Simulation summary

RPBE//r2SCAN+rVV10 run on clean (111) surface of aluminum, etch step CH3F(g) → CH3 (on 1 Al) + F (on 1 Al) (CH3F breaking its C-F bond), 1.10 nm² surface cell (remark: not checked against measurements) finished: energy barrier from the adsorbed state = 0.69 eV, TS energy relative to separated reactants = 0.77 eV, activation barrier in the reverse direction = 2.29 eV, overall barrier height, max(Ej − Ei) for state j after state i = 0.77 eV
ωB97M-V//ωB97X-D3(BJ) run on gaseous Cu(acac)(thf)⁺, cation of: (acetylacetonato)(tetrahydrofuran)copper finished: 2S+1 (ground state) = 2
rev-vdW-DF2 run on adsorbate-free Ru(0001), band of the bend of CH bonded to two C and Ru (the 5th highest in wavenumber of 6 such; one mode per cell) at the reacting site before the step C5H5* → C5H4* + H* (earlier: Cp is adsorbed alone), cell area 1.0 nm² (remark: such values missed their lab check in r2SCAN+rVV10) finished: harmonic wavenumber = 862 cm^-1
r2SCAN+rVV10 run on SiO2 (amorphous, surface OH: 4.1 nm⁻²), band of the Si-O stretch of OH bonded to Si (mixed with the motion of the slab's own bonds; the lower in wavenumber of 2 such; 2 modes per cell) at the reacting site after the step O-H* + O-HfBr3* → (O)2HfBr2* + HBr (earlier: HfBr4 binds at O-H and loses Br as HBr), cell area 1.5 nm² (remark: not checked against measurements; one small patch, and a learned potential made the glass; the product may have lower forms) finished: surface-normal component of the infrared intensity per cell = 17 km/mol